A 2D form of orthorhombic WSTe [Pmma] (3 layers) was studied in TASK, where its electron affinity equals 3.5 eV. Within PET-OMat-S (machine-learned potential), hexagonal Zr6CuTe2 [P-62m] is found to have a lowest optical phonon at the zone centre (negative if imaginary) of 87.45 cm⁻¹. Within mTASK, a sheet of Pt4S3Se5 [Cm] (1 layer) (remark: doubtful) is found to have an ionization energy of 5.7 eV. Within r²SCAN, neutral vanadium on the Sr site in monoclinic SrAlVO5 [C2/c] (32-atom cell) is found to have a calculated gap between filled and empty levels of 0.371 eV.